First-principles data

Formula; Symmetry; Case; Functional; Result
Hf3Zr4CN6; P1, no. 1; -; PBEsol; average DOS within approximately ±0.4 eV of the Fermi level 0.289 states/eV per atom
Mg2ScZrAu2Ag2; P-4m2, no. 115; Ta_Zr, 1 in every 4 substituted; r2SCAN+rVV10; average DOS within approximately ±0.4 eV of the Fermi level 0.493 states/eV per atom
CsCl-type cobalt monosilicide; -; -; PBEsol; "average DOS within approximately ±0.4 eV of the Fermi level 0.687 states/eV per atom; spin polarization near EF -36.13 %; maximum local spin moment 0.494 Bohr magnetons"
VW2MoSi8; P4/mmm; -; OFR2; average DOS within approximately ±0.4 eV of the Fermi level 0.229 states/eV per atom
ordered Hf0.5Zr0.5Ga3; P4/mmm, no. 123; Sn_Ga (next to 8 Ga and 4 Hf), 1 in every 24 substituted; HSE06; average DOS within approximately ±0.4 eV of the Fermi level 0.377 states/eV per atom
Nb2Mo3Se10; -; sheet; HISS; average DOS within approximately ±0.4 eV of the Fermi level 0.106 states/eV per atom
Sr2Ir4ZnSn3; P-4m2; neutral Ir vacancy (site 2 of 3), 30-atom cell; r2SCAN; average DOS within approximately ±0.4 eV of the Fermi level 0.449 states/eV per atom
Ti3IrRh2; P4/mmm, no. 123; vanadium incorporated on the Ti sublattice (next to 8 Rh and 4 Ti), 1 in every 12 substituted; HSE06; "average DOS within approximately ±0.4 eV of the Fermi level 0.565 states/eV per atom; spin polarization near EF 6.58 %; maximum local spin moment 2.167 Bohr magnetons"